First-principles data

Task: estimate the SevenNet-0 (machine-learned potential) result for CrB-type niobium monoboride (uniaxially strained by -0.5% along [010]).
Answer: strain energy per atom 0.234 meV/atom and axial stress under uniaxial loading (tensile positive) -1.267 GPa

Task: estimate the PBEsol result for Ge5Si [P3m1] (+2.25% biaxial strain in (11-20), no Poisson relaxation).
Answer: strain energy per atom 11.95 meV/atom and avg. in-plane stress (+ = tension) 3.571 GPa